hydroxylated monoclinic HfO₂ (1̄11) facet with 2.3 terminal OH and 2.3 μ-OH groups per nm², surface O atom (bonded to 3 Hf, and to Ge of the adsorbate; 1.3 Å below the adsorbate-free surface's top heavy atom) beside reacted GeCl4 (split into Cl3Ge (on Hf and O) and Cl (on Hf)), adsorbate coverage of 0.76 per nm² | HSE06 ΔSCF on r2SCAN+rVV10 geometries (remark: its lab check passed, but had no case like this; other products may be lower) | O 1s core-level binding energy (CLBE, from the surface's pre-adsorption vacuum level, aligned to one measured peak): 535.12 eV | O 1s chemical shift referenced to the substrate's own O 1s line: -0.08 eV
Si(100)(2×1) with 0.5 ML OH and 0.5 ML H paired on each dimer, with OH confined to one side of the row, O atom (in O2S; bonded to S, and to Si of the surface; one of 2 alike) of reacted SO2 (inserted into a surface Si-Si bond), adsorbate coverage of 0.85 per nm² | PBEsol ΔSCF on r2SCAN+rVV10 geometries (remark: its lab check passed, but had no case like this; the surface is metastable, as it has a lower form; other products may be lower) | O 1s core-level binding energy (CLBE, from the surface's pre-adsorption vacuum level, aligned to one measured peak): 536.66 eV
hydroxyl-terminated α-Al₂O₃(0001) at a bridging OH coverage of 15.3 nm⁻², surface O atom (bonded to 2 Al, and to Zr of the adsorbate; 0.1 Å above the adsorbate-free surface's top heavy atom; one of 2 alike) beside the adsorbed product of the step O-H* + O-Zr(C5H5)(NMe2)2* → (O)2Zr(C5H5)(NMe2)* + HNMe2 (earlier: ZrCp(NMe2)3 binds at O-H and loses NMe2 as HNMe2), adsorbate coverage of 0.73 per nm² | r2SCAN ΔSCF on r2SCAN+rVV10 geometries (remark: its lab check passed, but had no case like this; the product may have lower forms) | O 1s core-level binding energy (CLBE, from the surface's pre-adsorption vacuum level, aligned to one measured peak): 533.95 eV | O 1s chemical shift referenced to the substrate's own O 1s line: -0.29 eV | initial-state part of BE(O 1s) − BE(substrate O 1s): 0.08 eV | final-state relaxation term in BE(O 1s) − BE(substrate O 1s): -0.37 eV
hydroxylated hexagonal La₂O₃(0001) (10.0 OH/nm²), surface O atom (bonded to 3 La; 1.0 Å below the adsorbate-free surface's top heavy atom) beside the adsorbed product of the step O-H* + ZnEt2 → O-ZnEt* + C2H6, adsorbate coverage of 0.83 per nm² | PBEsol ΔSCF on r2SCAN+rVV10 geometries (remark: its lab check passed, but had no case like this; one of several forms of this termination; the surface is metastable, as it has a lower form; the product may have lower forms; a little less sure, as it converged slowly) | O 1s core-level binding energy (CLBE, from the surface's pre-adsorption vacuum level, aligned to one measured peak): 532.15 eV